{"compound": "GaRu3Sc2", "space_group": "Cmmm", "method": "HSE12s", "N(E) within ~0.2 eV of EF [states/eV per atom]": 0.503}